the orthorhombic carborundum(100) surface (space group Pmma) (6.0-Å-thick slab) was studied in non-SCC DFTB (tight binding), where its surface formation energy equals 1.29 J/m2. Experimentally, SiC (hexagonal, P63mc) has a mean surface energy of 3 J/m².
the tetragonal CaPd2Ge2(100) surface (space group I4/mmm) (6.5-Å-thick slab) was studied in DFT-PBE, where its surface formation energy equals 0.94 J/m2.
the tetragonal RbGaF4(100) surface (space group I-4m2) (14.8-Å-thick slab) was studied in DFT (LDA), where its surface formation energy equals 0.08 J/m2.
Within DFT-PBE, the rhombohedral PbSnSSe(11-20) surface (space group R3m) (8.5-Å-thick slab) is found to have a surface formation energy of 0.18 J/m2.
the orthorhombic InGa2As3(110) surface (space group Cmc2_1) (8.0-Å-thick slab) was studied in DFT-PBEsol, where its surface formation energy equals 0.52 J/m2.
Within r2SCAN+rVV10, the (110) surface of HfTaC2 (space group P4/mmm) (11.3 Å film) (remark: doubtful: it includes the strain energy of another functional's geometry) is found to have a surface formation energy of 1.99 J/m2.
the rhombohedral ordered AlP0.5As0.25Sb0.25(11-20) surface (space group R3m) (6.1-Å-thick slab) was studied in r2SCAN+D3(BJ) (remark: doubtful: it includes the strain energy of another functional's geometry), where its surface formation energy equals 0.97 J/m2.
the orthorhombic distrontium silicide(010) surface (space group Pnma) (10.2-Å-thick slab) was studied in SevenNet-l3i5 (machine-learned potential), where its surface formation energy equals 0.39 J/m2.